Calculated properties

## α-cristobalite SiO2(101) with 4.9 single silanols per nm², reaction O-H* + Hf(MeCp)2Me(OMe) → O-Hf(MeCp)2(OMe)* + CH4 (first ligand exchange), 1.63 nm² cell
ωB97M-V//r2SCAN+rVV10 results
remark: r2SCAN+rVV10 missed its lab check on barriers; a higher saddle may lie on the way
forward reaction barrier from the adsorbed state: 1.15 eV
transition-state energy relative to the separated reactants: -0.10 eV
reverse activation energy from the adsorbed products: 2.53 eV
overall energy barrier including desorption (largest rise from any state to a later one): 1.15 eV

## Cl-terminated Si(100)-(2×1), one Cl per surface dimer atom, reaction GeH4 → GeH3* + H* (opening one of the surface's Si-Si bonds), cell footprint 1.18 nm²
r2SCAN+rVV10 results
remark: this method missed its lab check on barriers; an approximate top, which may be no true saddle
transition-state energy relative to the adsorbed state: 2.13 eV
transition-state energy relative to the separated reactants: 1.99 eV

## β-Si3N4(0001) surface with 6.0 NH2/nm² and 6.0 NH/nm², reaction N-HfCl3* + NH3 + NH3 → N-HfCl2(NH2)* + NH3·HCl (co-reactant's ligand exchange; following N-H* + HfCl4 → N-HfCl3* + HCl; the grafted Hf is bonded to one N and three NH2 of the surface), cell cross-section 1.50 nm² parallel to the surface
RPBE//r2SCAN+rVV10 results
remark: r2SCAN+rVV10 missed its lab check on barriers
forward reaction barrier from the adsorbed state: 0.88 eV
transition-state energy relative to the separated reactants: 0.57 eV
E_a,rev (from an intermediate): 0.56 eV

## otherwise adsorbate-free Si(001) 2×1 surface with one Ge atom in the subsurface directly under the adsorption site, reaction BH2* → BH* + H* (decomposition of an adsorbed fragment; the group's H moves to a surface Si atom that is three or more bonds from its site, and its B atom bonds to a surface Si atom that is two bonds from its site) at the two atoms of one dimer (Si-BH2 and Si-H), cell cross-section 2.36 nm² parallel to the surface
r2SCAN+rVV10 results
remark: this method missed its lab check on barriers; a spin crossing wasn't calculated; a structure isn't fully relaxed; the path was followed in a higher electronic state; the surface rearranged as it relaxed
forward reaction barrier, E_a,fwd: 1.97 eV
E_a,rev: 2.59 eV